Calculated properties

Q: What does HSE06 hybrid DFT give for Hf_B in cubic BN (charge +1) (remark: from a small supercell, whose images affect the defect strongly)?
A: The d(Hf–N) for the 4 closest N atoms is 1.89 angstrom and the radial force constant k_r between Hf and each of its 4 nearest N neighbours is 33.2 eV/Å².